When B_{Si} in wurtz-stannite Cu₂MgSiS₄ (sublattice concentration 1/4) is calculated with PET-OMat-S+D3(BJ) (machine-learned potential), the substitution energy is 0.90 eV.
We ran SevenNet-0 (machine-learned potential) on Sr_{Ta} (7-fold site) in Ta₃B₄ (tantalum boride) in Immm (sublattice concentration 1/15) and found that its substitution energy is 4.01 eV.
When P_{S} (next to 2 La and 4 Y) in La₃Y₅S₈ (lanthanum yttrium sulfide) in R3̄m (sublattice concentration 1/16) is calculated with DFT-LDA (remark: doubtful: it includes the strain energy of another functional's geometry), the substitution energy is 1.00 eV.
When Cl_{S} in Pb₃SSe₂ in C2/c (sublattice concentration 1/6) is calculated with HSE06 hybrid DFT (remark: doubtful: it includes the strain energy of another functional's geometry), the substitution energy is -0.25 eV.
We ran r2SCAN meta-GGA on Hf substituting for Zr in MgZrRhCu in F-43m (1 in 8) and found that its substitution energy is -0.07 eV.
We ran r2SCAN+D3(BJ)-ATM on Rb substituting for Sr (10-fold site) in Sr3TiO5 in I4/mcm (1 in 12) and found that its substitution energy is 3.76 eV.
We ran DFT (PBEsol) on I_{Te} in BeTe (beryllium telluride) in P4₂/mnm (sublattice concentration 1/16) and found that its substitution energy is 1.70 eV.
We ran PET-OMat-S (machine-learned potential) on Au substituting for Pt in RhPtSi in F-43m (1 in 8) and found that its substitution energy is 0.98 eV.